First-principles data

| formula | system | method | remark | result |
|---|---|---|---|---|
| an O vacancy near the interface of amorphous Al2O3 on amorphous InGa3Zn2O8 | 4.9 Å into the amorphous InGa3Zn2O8 from interface 1, at a site bonded to 1 Ga + 1 In + 1 Zn | DFT-HSE06 | one site in one model; a metastable level; the glass itself may hold the carrier; this method missed its lab check | defect level (+1/0) above E_V of a-InGa3Zn2O8 2.71 eV; thermodynamic transition level (+1/0), energy below the conduction band minimum of amorphous InGa3Zn2O8 0.15 eV; defect level (+1/0) above E_V of a-Al2O3 2.48 eV; thermodynamic transition level (+1/0), energy below the conduction band minimum of amorphous Al2O3 2.96 eV |
| oxygen vacancy (V_O) close to the interface between amorphous HfO2 and amorphous InGa3Zn2O8 | distance to interface 1 = 4.1 Å, in a-InGa3Zn2O8, nearest neighbors 1 × Ga, 2 × In | DFT-HSE06 | one site in one model; one charge is only metastable; the glass itself may hold the carrier; a nearby site is lower; a lower structure may be missing; this method missed its lab check | defect level (+2/+1) above E_V of a-InGa3Zn2O8 3.19 eV; thermodynamic transition level (+2/+1), energy below the conduction band minimum of amorphous InGa3Zn2O8 -0.33 eV; defect level (+2/+1) above E_V of a-HfO2 2.75 eV; thermodynamic transition level (+2/+1), energy below the conduction band minimum of amorphous HfO2 2.81 eV; defect level (+2/0) above E_V of a-InGa3Zn2O8 2.97 eV; thermodynamic transition level (+2/0), energy below the conduction band minimum of amorphous InGa3Zn2O8 -0.11 eV |